Calculated properties

| Formula | Space group | Theory | Result |
|---|---|---|---|
| monoclinic Rb<sub>2</sub>UO<sub>2</sub>Cl<sub>4</sub> | C2/m, no. 12 | r2SCAN+rVV10 | nearest-neighbour U–O distance 1.78 Å; nearest-neighbour U–Cl distance 2.67 Å; nearest-neighbour Rb–O distance 3.05 Å |
| monoclinic C<sub>5</sub>H<sub>4</sub>CuNS | C2/c, no. 15 | r2SCAN+rVV10 | mean Bader effective charge Q<sub>B</sub> of N -1.33 e; mean Bader effective charge Q<sub>B</sub> of H 0.07 e; mean Bader effective charge Q<sub>B</sub> of Cu 0.58 e; mean Bader effective charge Q<sub>B</sub> of C 0.16 e; mean Bader effective charge Q<sub>B</sub> of S -0.34 e |